monoclinic Ga₂InAs₂Sb (Cm, #8) | MACE-MPA-0 (machine-learned potential) | volume: 28 A^3/atom
tetragonal Zn₂CdMgTe₄ (I4̄2m, #121) | PET-MAD-S 1.6+D3(BJ) (machine-learned potential) | isotropic shear modulus μ (Hill approximation): 18.16 GPa | Young's modulus (Voigt–Reuss–Hill average): 47.84 GPa | elastic tensor component C11: 57.44 GPa | elastic tensor component C12: 35.73 GPa | elastic tensor component C13: 36.23 GPa | elastic tensor component C33: 62.02 GPa
In2NSb (Pmc21) | r²SCAN+SOC | DOS within ~0.2 eV of EF: 0.176 states/eV per atom
HgMg3Te3Se (R3m) | DFT-r2SCAN | low-frequency dielectric constant: 11
tetragonal FeSi₂ | DFT-r2SCAN | formation energy: -0.2 eV/atom [lab value: formation enthalpy -77.8 kJ/mol, or -0.269 eV/atom (tetragonal)]
BeLiVO4 (I-4) | DFT-PBEsol | volume: 11 A^3/atom
Sr2SnI6 (C2/m), +3% biaxial strain in the (001) plane | LDA (VWN) | calculated Eg: 2.2 eV
tetragonal LiCo₅ (P4/mmm, #123) | HSEsol | net spin moment: 1.5 Bohr magnetons per atom
MnPbO3 (R-3) | DFT-PBEsol | largest on-site spin moment: 2.418 μ_B
hexagonal Al₂CuSi (P6₃/mmc, #194) | DFT-PBEsol | bulk modulus B0: 94 GPa
MgNiPdAl (I4/mmm) | LAK | DOS within ~0.4 eV of EF: 0.428 states/eV per atom
hexagonal AgKF₂ (P6₃/mmc, #194) | DFT-HSE06 | effective mass of electrons: 0.59 m_0